Within DFT-r2SCAN, Co at the Σ5 (210)[001] symmetric tilt grain boundary in fcc Cu (substituting for Cu, 7.0 solute atoms per nm²) (remark: the solute's site lies off the boundary plane) is found to have a minimum Co-Cu distance of 2.46 Å, a net atomic charge of the Co solute from Bader analysis of 0.24 e, a dilation normal to the GB plane relative to the clean GB of -0.01 Å and a Co dopant magnetic moment of 1.88 μ_B.